DFT results

Mg5Rh2Pt4Sn in P4/mmm by DFT-PBEsol => atomic volume 15 Å3/atom
CsBa2Sr2Ca2H5S4 in I4/mmm, (110) surface by DFT-r2SCAN => surface energy σ 0.4 J/m^2
YAlO3 in R-3c, (10-14) surface by DFT-r2SCAN => surface energy σ 1.5 J/m^2
K<sub>2</sub>BeTiO<sub>4</sub> in I-4, No. 82 by r²SCAN+rVV10 => E<sub>form</sub> -2.7 eV per atom